First-principles data

- Tl₃NbO₄ in P6₃, #173: r2SCANh ε(0) 9.7